Computed values

formula  case  theory  remark  result
noncentrosymmetric orthorhombic Pca2₁ polymorph of Hf$_{0.5}$Zr$_{0.5}$O$_2$  biaxially strained (+2%) (011) film, single Hf$_{16}$Zr$_{16}$O$_{64}$ SQS, coherent polarization reversal, O-crossing path through Pbcm (cation planes traversed)  r2SCAN+rVV10  not checked against measurements  energy barrier for polarization reversal 146.7 meV per formula unit; P$_s$ along c (ΔP/2) 70.6 μC/cm²; spontaneous polarization P$_s$ perpendicular to the film plane 48.9 μC/cm²
Mg-Si co-doped wurtzite AlN with 8.33% Mg and 8.33% Si on the cation sites  ε = -2% (biaxial), (0001) film, Al$_{40}$Mg$_4$Si$_4$N$_{48}$ SQS supercell, collective wurtzite-to-wurtzite inversion via the layered-hexagonal geometry  HSE06 on r2SCAN+rVV10 geometries  not checked against measurements  energy barrier for polarization reversal 577.0 meV per formula unit
polar orthorhombic (Pca21) ZrO2 with Sr on 6.25% of the cation sites and Nb on 12.5% of the cation sites  stress-free, one quasi-random Zr26Nb4Sr2O64 cell, lowest unconstrained path found for polarization reversal in 32 formula units  DFT-r2SCAN  not checked against measurements  energy barrier for polarization reversal 11.5 meV per formula unit
Ca-Sn co-doped wurtzite GaN with 8.33% Ca and 8.33% Sn on the cation sites  zero external stress, single Ga$_{40}$Ca$_4$Sn$_4$N$_{48}$ SQS cell, concerted ferroelectric switching via layered hexagonal geometry  DFT-PBEsol  not checked against measurements  energy barrier for polarization reversal 367.6 meV per formula unit; energy difference between the reversed and initial states at fixed dopant positions 5.9 meV per formula unit; P$_s$ along c (ΔP/2) 126.0 μC/cm²